SiCl3(CH2CH2CH3)···HOSiH2OSiH2OH reactant complex on the gas-phase pathway to SiCl2(CH2CH2CH3)(OSiH2OSiH2OH) + HCl, singlet; path: proton relay through the neighboring OH; second reactant: a molecular model of a pair of neighbouring silanols; surface modeled: silica; ωB97X-D3(BJ); Si-Cl distance (bond that the reaction breaks): 2.05 Å; Si-Cl Mayer bond order (bond that the reaction breaks): 1.15; H-O distance (shorter bond that the reaction breaks): 0.96 Å; H-O Mayer bond order (shorter bond that the reaction breaks): 0.91; H-O distance (longer bond that the reaction breaks): 0.97 Å; H-O Mayer bond order (longer bond that the reaction breaks): 0.92
the reactant complex of the gas-phase ligand exchange CuCl + SiH2Cl2 → CuH + SiHCl3, singlet; ωB97X-D3(BJ); Si-Cl distance (bond that the reaction forms): 4.31 Å; Si-Cl Mayer bond order (bond that the reaction forms): 0.03
the gas-phase abstraction SiCl4 + SiH3 → SiCl3 + SiH3Cl; ωB97X-D3(BJ); Si-Cl distance (reacting bond in the first reactant): 2.02 Å; Si-Cl Mayer bond order (reacting bond in the first reactant): 1.25; Hirshfeld charge on the Si in the first reactant: 0.34 e
pre-reaction complex of the gas-phase ligand exchange CuCl + Si2H6 → CuH + SiH3SiH2Cl, singlet; ωB97X-D3(BJ); Si-Cl distance (bond that the reaction forms): 4.33 Å; Si-Cl Mayer bond order (bond that the reaction forms): 0.02